compound, space group, case, theory, remark, result, measured
AuGaTe₂, #140, -, rev-vdW-DF2, -, density of states within about 0.4 eV of the Fermi level 0.282 states/eV per atom, -
MnFePdNi9, Amm2, -, DFT-PBEsol, -, density of states within about 0.4 eV of the Fermi level 1.157 states/eV per atom; spin polarisation near the Fermi level -34.66 %; largest spin moment on one atom 3.154 μB, -
Ga4C, R-3m, +0.5% biaxial strain in the (0001) plane, DFT (r2SCAN), -, "density of states within about 0.4 eV of the Fermi level 0.212 states/eV per atom; energy relative to the unstrained cell 0.379 meV/atom; mean in-plane stress, positive in tension 0.637 GPa", -
RuWO₅, #107, -, DFT (LDA), -, density of states within about 0.4 eV of the Fermi level 0.611 states/eV per atom; largest spin moment on one atom 0.000 μB, -
Nb₃TiO₈, #65, -1.5% strain applied along the [010] axis, DFT (r2SCAN), -, "density of states within about 0.4 eV of the Fermi level 0.395 states/eV per atom; energy relative to the unstrained cell 4.016 meV/atom; uniaxial stress, positive in tension -7.218 GPa", -
WNbSi₄, #67, -, DFT-PBE, -, density of states within about 0.4 eV of the Fermi level 0.258 states/eV per atom, -
Hf₂ZrSnSe₈, #10, -, PBE+D3(BJ), -, density of states within about 0.4 eV of the Fermi level 0.146 states/eV per atom, -
CoPtCu, #156, lattice parameters set to CoAgCu values, optB88-vdW, -, density of states within about 0.4 eV of the Fermi level 1.100 states/eV per atom; largest spin moment on one atom 1.794 μB, -
TaSnPt₂Te₈, #10, +0.75% biaxial strain parallel to (001), rev-vdW-DF2, -, "density of states within about 0.4 eV of the Fermi level 0.571 states/eV per atom; energy relative to the unstrained cell 0.596 meV/atom; mean in-plane stress, positive in tension 0.488 GPa", -
TaNbN₂, #174, +3% strain applied along the [0001] axis, DFT (r2SCAN), -, density of states within about 0.4 eV of the Fermi level 0.117 states/eV per atom, -
TiZrTaNbS₈, #10, lattice parameters set to HfZrTaNbS₈ values, DFT-PBEsol, doubtful, density of states within about 0.4 eV of the Fermi level 0.424 states/eV per atom, -
HfNb3S8, P-3m1, -, DFT-PBE, -, density of states within about 0.4 eV of the Fermi level 0.453 states/eV per atom, -
ZrTi₆PtSi₈, #6, under 7.5 GPa, DFT (r2SCAN), -, density of states within about 0.4 eV of the Fermi level 0.457 states/eV per atom, -
Ta5WC6, C2/m, -, optB88-vdW, -, density of states within about 0.4 eV of the Fermi level 0.353 states/eV per atom, -
Hf₃Nb₃Al₂C₄, #156, under 2 GPa, DFT-PBE, -, density of states within about 0.4 eV of the Fermi level 0.313 states/eV per atom, -
Fe₂GeS₄, #227, +1.6% biaxial strain parallel to (001), RPBE, -, density of states within about 0.4 eV of the Fermi level 0.526 states/eV per atom, -
TaNb2N3, Cmcm, Cmcm order with 33% unlike pairs, DFT (LDA), -, density of states within about 0.4 eV of the Fermi level 0.199 states/eV per atom, -
Cd₆S₃Se₂Te, #123, under 6 GPa, DFT (LDA), doubtful, density of states within about 0.4 eV of the Fermi level 0.169 states/eV per atom, -
Hf2Ti2AlN3, P-3m1, at 8 GPa, PW91, -, density of states within about 0.4 eV of the Fermi level 0.272 states/eV per atom, -
YBCO (YBa2Cu3O7), -, +0.5% biaxial strain in the (001) plane, DFT-PBEsol, -, "density of states within about 0.4 eV of the Fermi level 0.322 states/eV per atom; energy relative to the unstrained cell 0.620 meV/atom; mean in-plane stress, positive in tension 1.527 GPa", -
GeGa₃SbSe₇, #156, -, DFT-PBE, -, density of states within about 0.4 eV of the Fermi level 0.190 states/eV per atom, -
Sm₂S₃, #62, -, DFT (LDA), -, density of states within about 0.4 eV of the Fermi level 2.574 states/eV per atom; spin polarisation near the Fermi level 98.04 %; largest spin moment on one atom 5.263 μB, -
Co2Ni3Si10, Immm, -3% uniaxial strain along [100], DFT (LDA), "doubtful: the average over energy may be far from the value at the Fermi level itself, and can even change the other way", density of states within about 0.4 eV of the Fermi level 0.172 states/eV per atom, -
AlBP₂, #156, -, DFT (r2SCAN), -, density of states within about 0.4 eV of the Fermi level 0.279 states/eV per atom, -
TaNbO₄, #47, +1.2% strain applied along the [010] axis, DFT (r2SCAN), -, "density of states within about 0.4 eV of the Fermi level 0.360 states/eV per atom; uniaxial stress, positive in tension 5.774 GPa", -
Nb₃CN₂, #59, -, DFT-PBE, -, density of states within about 0.4 eV of the Fermi level 0.457 states/eV per atom, -
Y₂CoZn₄Pb₄, #25, +2% biaxial strain parallel to (010), DFT-PBE, -, "density of states within about 0.4 eV of the Fermi level 0.510 states/eV per atom; energy relative to the unstrained cell 4.940 meV/atom; mean in-plane stress, positive in tension 1.564 GPa", -
indite (FeIn₂S₄), -, -, DFT (r2SCAN), -, density of states within about 0.4 eV of the Fermi level 0.311 states/eV per atom; spin polarisation near the Fermi level -99.90 %; largest spin moment on one atom 3.254 μB, -
W₂TiMoSe₈, #25, -, GFN1-xTB (tight binding), doubtful: it relaxed to a cell whose proportions differ from the given one's by over 8%, density of states within about 0.4 eV of the Fermi level 0.405 states/eV per atom, -
Al7CCl12, R-3, at 8 GPa, PW91, -, density of states within about 0.4 eV of the Fermi level 0.221 states/eV per atom, -
Fe, I4/mmm, +2.4% uniaxial strain along [001], DFT (LDA), -, density of states within about 0.4 eV of the Fermi level 1.610 states/eV per atom; highest zone-centre vibration of the computed cell 218.2 cm⁻¹; largest spin moment on one atom 0.000 μB, "unstrained Fe (fcc, Fm-3m): ordered moment = 0.7 μB (for Fe, metastable fcc phase)"
B₃N₂As, #187, -, GFN1-xTB (tight binding), -, density of states within about 0.4 eV of the Fermi level 0.111 states/eV per atom, -